Computed values

Calculations on tetragonal Sc₅Ni₄Pt in P4/mmm, no. 123 with DFT-r2SCAN yield a ħω_p of 6.16 eV, a Fermi-surface rms average of v_F of 6.05 ×10⁵ m/s, a ρ·λ of 8.11 ×10⁻¹⁶ Ω m², a smallest intraband plasma frequency of 5.82 eV, a highest plasma frequency ω_p in any direction of 6.32 eV and a ρ × λ (best axis) of 7.67 ×10⁻¹⁶ Ω m².
Calculations on cubic Au₂S in Pn-3m, no. 224 with DFT-HSE06 yield a computed band gap of 2.89 eV.
Calculations on monoclinic C₁₆H₁₂Cu₂HgI₄N₂S in C2/c, no. 15 with r²SCAN+rVV10 yield a magnitude of the Cu quadrupole coupling constant of 22.5 MHz, a highest Cu NQR frequency of 11.4 MHz, a principal EFG component V_zz at the S site of -18.6 ×10²¹ V/m², a sulfur electric field gradient (EFG) asymmetry parameter of 0.65, a magnitude of the S quadrupole coupling constant of 31.2 MHz and a highest S NQR frequency of 16.7 MHz.
Calculations on orthorhombic BaYCuTe₃ in Cmcm, no. 63 with r²SCAN+rVV10 shifted to the HSE06 gap yield a long-wavelength refractive index of 2.82, a high-frequency dielectric constant of 7.98, a refractive index at 589 nm of 3.24, an optical birefringence (λ → ∞) of 0.093, a birefringence at a wavelength of 589 nm of 0.098 and a direct optical absorption onset E_onset at 1 μm⁻¹ of 1.90 eV.
With r²SCAN+rVV10, we obtain for CeBr2Cl6 in C2/c a pressure derivative of the band gap of 69.2 meV/GPa, a computed volume deformation potential of the band gap a_V of -0.65 eV, a computed volume deformation potential of the minimum direct band gap of -0.67 eV and a bulk modulus B of 9.5 GPa.
Calculations on YCI in C2/m with r²SCAN+rVV10 yield an average Bader charge of Y of 1.86 e, an average Bader charge of C of -1.16 e and an average Bader charge of I of -0.70 e.
With r²SCAN+rVV10, we obtain for orthorhombic RbZnAlAs₂ in Cmme, no. 67 an E_form of -0.54 eV per atom.
Calculations on Rb2AgBr3Cl in Amm2 with r²SCAN+rVV10 yield a m_h* along b of 1.3 m₀ and a hole effective mass along the c axis of 2.4 m₀.
Calculations on rhombohedral PtAgBi₆ in R-3, no. 148 with r²SCAN+rVV10 yield a Bi 6p electron count per atom (filled states) of 3.1 and a centroid of the occupied Bi 6p PDOS (E_F = 0) of -2.83 eV.
With r²SCAN+U shifted to the HSE06 gap, we obtain for tetragonal Mg₃₀FeSnO₃₂ in P4/mmm, no. 123 a refractive index for 589 nm light polarised normal to the c axis of 1.83 and a n_c(589 nm) of 1.89.
With r²SCAN+rVV10, we obtain for monoclinic BiS₂ in C2/m, no. 12 an average Bader charge of Bi of 1.39 e and an average Bader charge of S of -0.69 e.
Calculations on tetragonal CaZrCu₂ in P4/mmm, no. 123 with DFT-r2SCAN yield a maximum local spin magnetic moment μ_spin within a sphere of 0.18 μB.
Calculations on CeAl2 in Fd-3m with DFT-r2SCAN yield an ε_2 at 0.5 eV excluding the intraband (Drude) term of 81, an ε_2 at 0.75 eV excluding the intraband (Drude) term of 71, an ε_2 at 1 eV excluding the intraband (Drude) term of 48, an ε_2 at 1.25 eV excluding the intraband (Drude) term of 41, an ε_2 at 1.5 eV excluding the intraband (Drude) term of 25 and an ε_2 at 2 eV excluding the intraband (Drude) term of 21.
Calculations on orthorhombic CsAuSe in Cmcm, no. 63 with DFT-HSE06 yield a computed band gap of 2.58 eV.
With DFT-r2SCAN, we obtain for monoclinic Pd₇InBi₂As₂ in C2/m, no. 12 a Bi 6s electron count per atom (filled states) of 1.9, a centroid of the occupied Bi 6s PDOS (E_F = 0) of -10.82 eV, a Bi 6p electron count per atom (filled states) of 3.0, a centroid of the occupied Bi 6p PDOS (E_F = 0) of -3.01 eV, an As 4s electron count per atom (filled states) of 1.7 and a centroid of the occupied As 4s PDOS (E_F = 0) of -11.41 eV.
With r²SCAN+rVV10, we obtain for Ag2PbThBr8 in P-1 an average Bader charge of Ag of 0.49 e, an average Bader charge of Pb of 1.21 e, an average Bader charge of Th of 2.44 e and an average Bader charge of Br of -0.58 e.